formula, symmetry, case, functional, result
Al6Ga3ZrHf2, "Fmmm, #69", at 2 GPa, LAK, average DOS within approximately ±0.4 eV of the Fermi level 0.276 states/eV per atom
Mo2PbBaO8, "I-4, #82", -, DFT (PBEsol), mean atomic volume 15.5 Å^3/atom
CoNiTe4, P21/c, -, DFT (r2SCAN), mean atomic volume 21.3 Å^3/atom
ZnAlAsS, R3m, -2.4% biaxial strain in the (0001) plane, DFT (r2SCAN), cell length a 3.836 angstrom; unit cell dimension c 19.31 angstrom; crystallographic density D_x 4.035 g cm⁻³; nearest-neighbor distance averaged over all atoms 2.339 angstrom; minimum first-shell distance around S 2.301 angstrom; maximum distance from S to its first-shell neighbors 2.376 angstrom
TaIrSi, F-43m, "-2.25% biaxial strain in the (001) plane, other dimensions held", evGW0@r2SCAN, calculated E_gap 1.04 eV
GaBAsSb, "I212121, #24", -, revTPSS, electron effective mass 0.27 m_0
Mg2SeTe, "R-3m, #166", -0.8% biaxial strain in the (0001) plane, DFT (PBEsol), strain energy E_s 1.353 meV per atom; avg. in-plane stress (+ = tension) -0.961 GPa
Al4Ga2P3As3, "P3m1, #156", -, r2SCANh, calculated minimum direct band gap 2.332 eV